When CaTiCd4Sb4 (P2/m) is calculated with PBEsol (remark: doubtful), the N(E) within ~0.2 eV of EF is 0.426 states/eV per atom.